DFT results

SrRuO4 (I41/a) / r²SCAN with the gap of HSE06, with independent particles / film extinction coefficient at 248 nm: 0.99 / film n at 248 nm: 2.16
MnSc2O4 (Fd-3m, #227) / DFT (r2SCAN) / density ρ: 4.04 g/cm3 / energy relative to competing phases: 13 meV per atom / atomisation energy per atom: 6.52 eV per atom